Simulation summary

Calculations on KNaSb2S4 (space group P1, no. 1) (wavelength: 1550) with crystal optics for second-harmonic generation (r²SCAN's bands, shifted to HSE06's gap) yield a walk-off of the best phase-matched direction at 1550 nm of 8.4 degrees, a birefringence at 1550 nm of 0.425 and a shortest phase-matched harmonic of 632 nm.